a free-standing (101) film of 6 cation layers cut from polar orthorhombic (Pca21) Hf0.5Zr0.5O2, polar axis c, Hf and Zr in alternate planes, with 1 × (OH⁻ added on the positive face and H⁺ added on the negative face) per 37 Å² cell | r2SCAN+rVV10 (remark: not checked against measurements; the bare film is only metastable) | E_ads per charge pair put on the faces of the bare film by taking up H₂O (negative if favourable): -3.115 eV
freestanding polar orthorhombic (Pmn2_1) HfO₂ (011) slab with 5 cation layers, orientation given for a 3.4 × 5.1 × 3.8 Å bulk cell, fluorine added as F⁻ to the positive face and substituted for oxygen on the negative face, 1 per face per 43 Å² cell | one-shot HSE06 on r2SCAN+rVV10 orbitals and geometries (remark: not checked against measurements; includes the effect of the field from its faces' net charge; it may have no barrier to the lower form; rough, as the bare film leaves this phase; only metastable) | reaction energy per pair of surface charges added to the bare film, consuming HF and releasing H₂O (negative = favorable): -0.006 eV
slab model of the tetragonal ZrO₂ (112) surface (P42/nmc, free-standing, 8 cation layers), hkl in the 3.6 × 3.6 × 5.2 Å cell setting, 3 HCl/37 Å² adsorbed on each face | LDA on r2SCAN+rVV10 geometries (remark: not checked against measurements; the bare film is only metastable; it may have no barrier to the lower form; only metastable) | binding energy per adsorbed HCl relative to the pristine film (negative for favorable binding): -1.928 eV